Simulation summary

* Pb2DyUS6 (R3): r2SCAN+rVV10 conduction-band effective mass 5.90 m₀
* Cs2RbGa9 (I-4m2): r²SCAN magnitude of CQ(Rb) 11.6 MHz, highest Rb NQR frequency 5.78 MHz